Simulation summary

Crystal & Case & Functional & Remark & Volume per cation site (TS) [Å3] & Calculated E_gap (at the transition state) [eV] \\
\hline
polar orthorhombic (Pca21) Hf0.5Zr0.5O2 with Al on 3.12% of the cation sites, Gd on 3.12% of the cation sites and compensating vacancies on 1.56% of the O sites & stress-free, one quasi-random Hf15Zr15AlGdO63 cell, uniform polarization reversal with the polar and spacer layers swapping roles & r2SCAN+rVV10 & the band's highest image may be no saddle; another path to the same state is lower; 4f levels left out & 36.38 & 4.2 \\